DFT results

## TiPdCuIn [F4̄3m], neutral Ti antisite on the Cu site (Ti(Cu)), 32-atom cell
HSE results
density of states within about 0.4 eV of the Fermi level: 0.399 states/eV per atom

## Pd₅AuIn₆ [P2/m]
HSE results
density of states within about 0.4 eV of the Fermi level: 0.263 states/eV per atom

## MgIn2Bi [P4/mmm], neutral Bi-on-In antisite, 32-atom cell
HSE results
density of states within about 0.4 eV of the Fermi level: 0.376 states/eV per atom

## TaRu3 [P63/mmc]
r²SCAN results
density of states within about 0.4 eV of the Fermi level: 1.116 states/eV per atom

## hexagonal titanium diboride, Ga on the Ti site (Ga(Ti)), 1 in 8
DFT-LDA results
density of states within about 0.4 eV of the Fermi level: 0.148 states/eV per atom

## Rh5NiS8 [I-4m2]
GGA-PBEsol results
density of states within about 0.4 eV of the Fermi level: 0.540 states/eV per atom

## HfCuSn [P31m], Au on the Cu site (Au(Cu)), 1 in 9
HSE results
density of states within about 0.4 eV of the Fermi level: 0.346 states/eV per atom

## Pt2In3 [P-3m1]
OFR2 results
density of states within about 0.4 eV of the Fermi level: 0.253 states/eV per atom

## YZnSn [P6₃/mmc], In on the Sn site (In(Sn)), 1 in 12
GGA-PBEsol results
density of states within about 0.4 eV of the Fermi level: 0.203 states/eV per atom

## MoRuRhCo [Pm]
HSE results
density of states within about 0.4 eV of the Fermi level: 0.513 states/eV per atom

## Mg2VO4 [Fd-3m]
LAK results
density of states within about 0.4 eV of the Fermi level: 0.364 states/eV per atom
spin polarisation near the Fermi level: 100 %
largest spin moment on one atom: 1.023 μB

## BaZn₂Bi₂ [I4/mmm], P on the Bi site (P(Bi)), 25% P
HSE results
remark: doubtful
density of states within about 0.4 eV of the Fermi level: 0.219 states/eV per atom

## Ti₈Sn [I4/mmm], neutral Sn antisite on the Ti site (Sn(Ti)) (next to 1 Sn and 11 Ti), 27-atom cell
r2SCAN+SOC results
density of states within about 0.4 eV of the Fermi level: 1.152 states/eV per atom

## MnFe₆Ga₆ [Immm], neutral Ga-site vacancy (V(Ga)) (6-fold site), 26-atom cell
GGA-PBEsol results
density of states within about 0.4 eV of the Fermi level: 0.598 states/eV per atom
spin polarisation near the Fermi level: -14.70 %
net spin moment of the cell: 27.83 μB
largest spin moment on one atom: 3.248 μB

## HfZrSeTe3 [P1]
optB88-vdW results
density of states within about 0.4 eV of the Fermi level: 0.230 states/eV per atom

## LaRh2P2 [Fmmm]
SOGGA results
density of states within about 0.4 eV of the Fermi level: 0.406 states/eV per atom

## Ta₃Cu [Pm3̄n], Zr on the Ta site (Zr(Ta)), 1 in 24
r²SCAN results
density of states within about 0.4 eV of the Fermi level: 1.070 states/eV per atom

## PtIn2 [Fm-3m], Sn substituting for Pt, 1 in 8
GGA-PBEsol results
density of states within about 0.4 eV of the Fermi level: 0.371 states/eV per atom

## Hf₃Zr₁₄WP₁₈ [C2]
r2SCAN+SOC results
density of states within about 0.4 eV of the Fermi level: 0.498 states/eV per atom

## ZrCuGe [I4/mmm], Ga on the Ge site (Ga(Ge)), 25% Ga
HISS results
density of states within about 0.4 eV of the Fermi level: 0.321 states/eV per atom

## Sc₅ZrSb₆ [C2/m], neutral Sc-site vacancy (V(Sc)) (site 3 of 3), 48-atom cell
HSE results
density of states within about 0.4 eV of the Fermi level: 0.167 states/eV per atom

## V₂W₂CN₃ [Fmm2], P on the N site (P(N)) (next to 4 V and 2 W), 1 in 9
GGA-PBEsol results
density of states within about 0.4 eV of the Fermi level: 0.284 states/eV per atom

## MoAl4 [Cm], Bi substituting for Mo (11-fold site), 1 in 6
DFT-LDA results
density of states within about 0.4 eV of the Fermi level: 0.330 states/eV per atom

## ZrTiTe4 [P2/m], Ca substituting for Ti, 1 in 4
rVV10 results
density of states within about 0.4 eV of the Fermi level: 0.370 states/eV per atom